Calculated properties

Q: What does DFT-LDA give for wurtzite AlP [P63mc, no. 186]?
A: The calculated band gap is 1.85 eV.
In experiments on AlP (zinc blende, F-43m), the band gap is 2.43 eV (298 K).

Task: estimate the PBE+D3(BJ) result for a sheet of skippenite (Bi2Se2Te) [R-3m] (3 layers).
Answer: cleavage energy 0.42 J/m²

Q: What does GGA-PBE give for a (100) slab of IrO2 [P42/mnm, no. 136] (6.7 Å film)?
A: The surface energy is 2.02 J/m².

Q: What does SCAN give for N on the O site (site 5 of 5) in SiO2 [C2, no. 5] (12.5% N)?
A: The net spin moment of the cell is 1 μB and the largest spin moment on one atom is 0.599 μB.

Task: estimate the MACE-MPA-0 (machine-learned potential) result for BaSrCu4B4O12 [I422, no. 97] (remark: not the ground state).
Answer: volume 13.8 Å³ per atom

Task: estimate the GGA-PBEsol result for Ru2PSb [Pmn21] (remark: doubtful: it includes the strain energy of another functional's geometry).
Answer: formation energy -0.22 eV per atom

Q: What does PBE+D3(BJ) give for a neutral Zr vacancy in Hf2ZrSe6 [P-3m1] (36-atom cell)?
A: The mean outward shift of the defect site's first shell of neighbours is -0.098 Å and the largest shift of a host atom is 0.114 Å.

Task: estimate the rev-vdW-DF2 result for Sn2Mo2SSe7 [P3m1, no. 156].
Answer: density of states within about 0.4 eV of the Fermi level 0.377 states/eV per atom

Q: What does HSE06@PBE give for a (110) slab of zinc-blende SiC (9.2 Å film, hydrogen-capped)?
A: The ionization energy is 5.68 eV.

Task: estimate the DFT-LDA result for Bi on the S site (next to 3 Nb) in NbWS4 [P-6m2, no. 187] (1 in 16) (remark: doubtful: it includes the strain energy of another functional's geometry).
Answer: substitution energy 2.22 eV

Task: estimate the HSE06@PBE result for GaAlSb2 [R3m, no. 160].
Answer: calculated smallest direct gap 0.635 eV

Q: What does GGA-PBEsol give for a (010) slab of Cd2SSe [Pmc21, no. 26] (14.6 Å film)?
A: The electron affinity is 4.64 eV.